bcc tellurium hexafluoride (space group Im-3m, No. 229) was studied in r2SCAN+D3(BJ) (remark: doubtful: two programs disagree under rev-vdW-DF2), where its theoretical electronic band gap equals 5.64 eV.

Within DFT-PBEsol, cesium hexachloroniobate(V) (space group R-3, No. 148) (at a pressure of 8 GPa) is found to have a volume of 21.8 Å³/atom.

Within DFT-PBEsol, Ag3TaS2Te2 (space group C2, No. 5) is found to have a ΔE_f of -0.21 eV atom⁻¹.

Within PET-OMAD-S (machine-learned potential), LaPd2Al3 (space group P6/mmm, No. 191) (remark: without LO-TO splitting) is found to have a maximum zone-center phonon frequency (no LO-TO splitting) of 388 cm⁻¹.

Within MACE-MPA-0 (machine-learned potential), rhombohedral BiAlO3 (space group R3c) is found to have a volume of 11.6 Å³/atom.

Within DFT-HSE06, FePTe (space group P21/c) (remark: without LO-TO splitting) is found to have a maximum zone-center phonon frequency (no LO-TO splitting) of 442 cm⁻¹.

Within DFT-PBEsol, KLiSe (space group P4/nmm, No. 129) is found to have an incompressibility of 26 GPa.

Within PBEsol+D3(BJ)-ATM, Sr3PBr3 (space group Pm-3m, No. 221) is found to have an electron effective mass m* of 0.36 m0.

MoZn4 (space group Im-3m, No. 229) was studied in DFT-HSE06, where its theoretical electronic band gap equals 0.00 eV.

Within r2SCAN+D3(BJ)-ATM, Sr2GeO4 (space group P21/m) is found to have a volume of 15.5 Å³/atom.

Ag4SrP2 (space group R-3m, No. 166) was studied in PET-OMat-S (machine-learned potential), where its incompressibility equals 66 GPa.

Within optB88-vdW, MgZrCo (space group Cmcm, No. 63) is found to have a mean density of states in a window of roughly ±0.2 eV centred on E_F of 0.692 states/eV per atom.